Calculated properties

Q: What does HSE give for Li2CeO3 [Cmmm]?
A: The calculated Eg is 4.35 eV.